Calculated properties

amorphous SiO2 surface with an OH density of 4.1 nm⁻², reaction C5H9O2* + H* → tBuCOOH at a full inhibitor layer of pivalic acid (bound by tBuCOOH + OH* → C5H9O2* + H2O; 2.8 per nm²), 1.45 nm² periodic slab model
functional: transition-state theory on rev-vdW-DF2//r2SCAN+rVV10
remark: r2SCAN+rVV10 missed its lab check on layers' densities and losses; an approximate top, which may be no true saddle; an unconfirmed saddle; one patch of a glass that a learned potential made; the saddle covers only part of the step; the slab has a lower form; with estimated vibrations
E_a(forward, 250 °C) in the Arrhenius rate law: 1.02 eV
log10 of the forward rate coefficient in s⁻¹ at 250 °C: 3.4
log10(k_rev/s⁻¹) at 250 °C: 11.5

amorphous HfO2 surface with an OH density of 6.7 nm⁻², reaction C6H9* + H* → BuCCH at a full inhibitor layer of 1-hexyne (bound by BuCCH + OH* → C6H9* + H2O; 5.0 per nm²), 1.19 nm² periodic slab model
functional: transition-state theory on ωB97M-V//r2SCAN+rVV10
remark: r2SCAN+rVV10 missed its lab check on layers' densities and losses; one patch of a glass that a learned potential made; the reference surface relaxed to a lower form
E_a(forward, 250 °C) in the Arrhenius rate law: 0.84 eV
log10 of the forward rate coefficient in s⁻¹ at 250 °C: 5.5
log10(k_rev/s⁻¹) at 250 °C: 4.5
log10(k_des/s⁻¹) of the gaseous product at 250 °C: 12.5

OH-covered wurtzite CoO(0001) (5.7 bridging OH/nm²) as a model for the native oxide on Co, reaction C5H7O2* + H* → Hacac at a full inhibitor layer of acetylacetone (enol) (bound by Hacac + OH* → C5H7O2* + H2O; 2.8 per nm²), 1.40 nm² periodic slab model
functional: transition-state theory on rev-vdW-DF2//r2SCAN+rVV10
remark: r2SCAN+rVV10 missed its lab check on layers' densities and losses; this method nearly closes the oxide's gap
E_a(forward, 250 °C) in the Arrhenius rate law: 1.36 eV
log10 of the forward rate coefficient in s⁻¹ at 250 °C: -0.3
log10(k_rev/s⁻¹) at 250 °C: 8.7
activation energy from the local Arrhenius slope for gaseous product desorption at 250 °C: 0.85 eV
log10(k_des/s⁻¹) of the gaseous product at 250 °C: 10.1

clean Cu(111) surface, reaction CHO2* → H* + CO2 at a full inhibitor layer of HCOOH (bound by HCOOH → CHO2* + ½ H2; 6.7 per nm²), 1.48 nm² periodic slab model
functional: transition-state theory on r2SCAN+rVV10
remark: this method missed its lab check on layers' densities and losses; a higher saddle may lie on the way; other bonds change too
E_a(forward, 250 °C) in the Arrhenius rate law: 0.83 eV
forward Arrhenius parameter lg(A/s⁻¹) at 250 °C: 13.8
log10 of the forward rate coefficient in s⁻¹ at 250 °C: 5.8
log10(k_rev/s⁻¹) at 250 °C: 5.2

amorphous TiO2 surface with an OH density of 4.1 nm⁻², reaction C5H13O3Si* + H* → C5H14O3Si at a full inhibitor layer of trimethoxy(propyl)silane (bound by Si(nPr)(OMe)3 + H* → SiC5H13O2* + CH4O; 2.0 per nm²), 1.46 nm² periodic slab model
functional: transition-state theory on rev-vdW-DF2//r2SCAN+rVV10
remark: r2SCAN+rVV10 missed its lab check on layers' densities and losses; one patch of a glass that a learned potential made; with estimated vibrations
E_a(forward, 250 °C) in the Arrhenius rate law: 0.66 eV
log10 of the forward rate coefficient in s⁻¹ at 250 °C: 6.8
activation energy from the local Arrhenius slope for gaseous product desorption at 250 °C: 1.54 eV
log10(k_des/s⁻¹) of the gaseous product at 250 °C: 5.4

amorphous Ta2O5 with 4.7 OH per nm², reaction AcOH* → AcOH at a full inhibitor layer of acetic acid (bound by AcOH + OH* → C2H3O2* + H2O; 3.9 per nm²), 1.27 nm² cell
functional: transition-state theory on HSE06-D3(BJ)//r2SCAN+rVV10
remark: r2SCAN+rVV10 missed its lab check on layers' densities and losses; an unconfirmed saddle; one patch of a glass that a learned potential made; the saddle may be that of another motion; the slab has a lower form; with estimated vibrations
E_a(forward, 250 °C) in the Arrhenius rate law: 0.98 eV
log10 of the forward rate coefficient in s⁻¹ at 250 °C: 4.0
log10(k_rev/s⁻¹) at 250 °C: 5.7

hydroxylated monoclinic ZrO2(-111), with 4.5 bridging OH per nm², reaction C4H9O2* + H* → C4H10O2 at a full inhibitor layer of butanal (bound by butanal + H* → C4H9O*; 3.0 per nm²), 1.33 nm² cell
functional: transition-state theory on HSE06-D3(BJ)//r2SCAN+rVV10
remark: r2SCAN+rVV10 missed its lab check on layers' densities and losses; the reference surface relaxed to a lower form
E_a(forward, 250 °C) in the Arrhenius rate law: 0.96 eV
log10 of the forward rate coefficient in s⁻¹ at 250 °C: 3.1
log10(k_rev/s⁻¹) at 250 °C: 10.5
activation energy from the local Arrhenius slope for gaseous product desorption at 250 °C: 1.69 eV
log10(k_des/s⁻¹) of the gaseous product at 250 °C: 2.4

amorphous Si3N4 with 4.3 NH2 and 4.3 NH per 100 Å² of surface, reaction C2H5S2* → C2H4S + S* + H* at a full inhibitor layer of 1,2-ethanedithiol (bound by ethanedithiol + NH2* → C2H5S2* + NH3; 3.4 per nm²), 1.16 nm² periodic slab model
functional: transition-state theory on ωB97M-V//r2SCAN+rVV10
remark: r2SCAN+rVV10 missed its lab check on layers' densities and losses; its edge-sharing tetrahedra may be unusually reactive; one patch of a glass that a learned potential made; other bonds change too; the reference surface relaxed to a lower form; the slab has a lower form
E_a(forward, 250 °C) in the Arrhenius rate law: 2.46 eV
log10 of the forward rate coefficient in s⁻¹ at 250 °C: -11.3
log10(k_rev/s⁻¹) at 250 °C: -3.0
activation energy from the local Arrhenius slope for gaseous product desorption at 250 °C: 0.53 eV
log10(k_des/s⁻¹) of the gaseous product at 250 °C: 10.5

amorphous Al2O3 with 7.2 OH per nm², reaction C8H17S* + H* → OctSH at a full inhibitor layer of 1-octanethiol (bound by OctSH + OH* → C8H17S* + H2O; 4.5 per nm²), 1.11 nm² cell
functional: transition-state theory on HSE06-D3(BJ)//r2SCAN+rVV10
remark: r2SCAN+rVV10 missed its lab check on layers' densities and losses; one patch of a glass that a learned potential made; the saddle may be that of another motion; the slab has a lower form
E_a(forward, 250 °C) in the Arrhenius rate law: 1.20 eV
log10 of the forward rate coefficient in s⁻¹ at 250 °C: 2.1
log10(k_rev/s⁻¹) at 250 °C: 8.8

clean Mo(110) surface, reaction C4H10N* → C4H9* + HN* at a full inhibitor layer of butylamine (bound by BuNH2 → C4H10N* + ½ H2; 5.9 per nm²), 1.54 nm² periodic slab model
functional: transition-state theory on optB88-vdW//r2SCAN+rVV10
remark: r2SCAN+rVV10 missed its lab check on layers' densities and losses; with estimated vibrations
E_a(forward, 250 °C) in the Arrhenius rate law: 1.27 eV
log10 of the forward rate coefficient in s⁻¹ at 250 °C: 1.5
log10 of forward reaction events per site per second at 250 °C, disregarding the reverse reaction: 1.5

clean W(110) surface, reaction C4H10N* → C4H9N + H* at a full inhibitor layer of butylamine (bound by BuNH2 → C4H10N* + ½ H2; 6.1 per nm²), 1.48 nm² periodic slab model
functional: transition-state theory on rev-vdW-DF2//r2SCAN+rVV10
remark: r2SCAN+rVV10 missed its lab check on layers' densities and losses
E_a(forward, 250 °C) in the Arrhenius rate law: 0.84 eV
log10 of the forward rate coefficient in s⁻¹ at 250 °C: 5.0
log10(k_rev/s⁻¹) at 250 °C: 8.2
activation energy from the local Arrhenius slope for gaseous product desorption at 250 °C: 1.05 eV
log10(k_des/s⁻¹) of the gaseous product at 250 °C: 9.8